amorphous In-Ga-Zn oxide (In:Ga:Zn = 2:1:3), H atom (neighbours In at 1.80 Å (which has 4 O), Zn at 2.02 Å (4 O), Zn at 2.21 Å (4 O); nearest O at 2.39 and 2.64 Å) at an O vacancy with one H 3.7 Å away (charge +1; as H on metal; the missing O was bonded to 3 In and 2 Zn; the metals nearest to the vacant site are Zn at 2.2 Å, In at 2.2 Å, In at 2.3 Å, In at 2.5 Å and Zn at 2.5 Å) by LAK on r2SCAN geometries (remark: such values missed their lab check, which had only other elements; a learned potential made the glass) -> quadrupole coupling C_Q of ²H 0.057 MHz, field-gradient asymmetry η 0.26
amorphous oxide with a metal composition of In:Ga:Zn = 3:1:1, H atom (of a hydroxyl; nearest O at 0.984 and 1.93 Å; its O has Ga at 1.92 Å (which has 6 O), Zn at 2.03 Å (5 O), In at 2.59 Å (6 O)) at interstitial H (charge +1; as a hydroxyl; nearest metals Ga at 2.4 Å, Zn at 2.4 Å, Zn at 2.7 Å, In at 3.0 Å and In at 3.2 Å) by r²SCAN (remark: such values missed their lab check, which had only other elements; a learned potential made the glass) -> quadrupole coupling C_Q of ²H 0.240 MHz, field-gradient asymmetry η 0.07